First-principles data

According to r²SCAN, the (001) surface of CoNi2 (Immm) (14.7 Å film) (remark: doubtful: it includes the strain energy of another functional's geometry) has a surface energy of 2.5 J/m2. At the HSE06 level, Hf6Sb2As (10-10) (P-62m) (t_film = 12.9 Å) (remark: doubtful: it includes the strain energy of another functional's geometry) shows a surface energy of 1.4 J/m2. According to r²SCAN, Sc2As (10-10) (P-62m) (t_film = 6.3 Å) has a surface energy of 1.2 J/m2. According to PBEsol, Pd8SbTe2 (100) (C2/m) (t_film = 21.4 Å) has a surface energy of 0.7 J/m2.